| Crystal | Symmetry | System | Method | Mean distance to the nearest neighbour [Å] | Distance between the film's outermost nuclei [Å] | Shortest distance between two atoms [Å] |
|---|---|---|---|---|---|---|
| L12 FeNi<sub>3</sub> (111) surface | - | thickness t = 4.1 Å | PBE | 2.420 | 1.985 | 2.420 |
| SnZrS<sub>4</sub> (110) surface | Imma | thickness t = 7.6 Å | LDA | 2.433 | 5.912 | 2.392 |